r²SCAN gives a vacant nickel site (VNi) in orthorhombic Ni5Al3 in Cmmm (Ni(4h), setting with a < b) a point-defect relaxation volume from a 192-site supercell calculation of -3.4 Å³ and a separation between the vacancy center and the closest aluminum atom of 2.18 Å.
RPBE//r²SCAN+rVV10 predicts that the removal of one surface atom as AlH3(g) on clean Al(111) surface after uptake of 3.6 H atoms/nm² (0.83 nm² surface cell) (remark: not checked against measurements; an upper bound) has a lowest removal energy found among the sites, with any ligands supplied by the surface of 0.76 eV.